DFT results

With r²SCAN, we obtain for Br24ClCs16Hg8I7(11-1) (Cm) a specific surface energy of 0.10 J/m².